Hg3CdTe4 [P-43m] was studied in r²SCAN+rVV10, where its V/N equals 35 Å³/atom.

monoclinic La2S3 [P21/m] was studied in r2SCAN meta-GGA, where its total magnetic moment per atom equals 0.0 μB per atom.